Calculated properties

crystal  symmetry  method  remark  formation energy [eV/atom]
PdPtF<sub>8</sub>  Imm2  rSCAN  doubtful: it includes the strain energy of another functional's geometry  -1.4
BaAu<sub>3</sub>In<sub>3</sub>  Pmmn  SevenNet-l3i5 (machine-learned potential)  -  -0.5